the first transition state in the aqueous oxidation of the Si-Sn bond of SiH2(OH)-SnH3 (a cluster model of SiGeSn) by H2O2, 3 further explicit waters, etchant at 1 mol/L, multistep oxidation; at this point: Si-O forms and 2 H transfers by B3LYP-D4/C-PCM -> interatomic distance r(Si-Sn) for the bond to the departing group 2.634 Å, imaginary-mode frequency νi (magnitude) 535 1/cm, internuclear distance of the nascent Si–O bond 1.891 Å, angle between the incoming and leaving groups at the reaction center 80 °